Calculated properties

When the gas-phase dissociative electron attachment e⁻ + GeCl3(acac) → GeCl2(acac)⁻ (rearranged) + Cl (acac: acetylacetonato) is calculated with ωB97M-V//ωB97X-D3(BJ) (remark: not checked against measurements), the thermochemical threshold energy at 0 K is 0.07 eV.